rhombohedral Sc2SiTe [R-3m] (+2% biaxial strain in the (10-10) plane) was studied in AM05, where its volume equals 22.8 Å3/atom.
Within DFT-PBEsol, rhombohedral GeSi8C [R3m] is found to have an electronic density of states near the Fermi level (within about 0.2 eV) of 0.093 states/eV per atom, a shear modulus (VRH average) of 56.62 GPa, a VRH-averaged elastic modulus E of 142.0 GPa, an elastic tensor component C11 of 162.4 GPa, an elastic tensor component C12 of 60.11 GPa and an elastic tensor component C13 of 50.38 GPa.
HfVCSi [Pmn21] was studied in DFT-PBEsol, where its lowest optical-branch frequency at the BZ center (negative for an imaginary mode) equals 91.54 cm^-1, its λe-ph equals 0.880 and its mean free path of electrons at 300 K equals 1.777 nm.
tetragonal NiAl2 [I4/mcm] was studied in MACE-MPA-0 (machine-learned potential), where its volume equals 14.0 Å3/atom.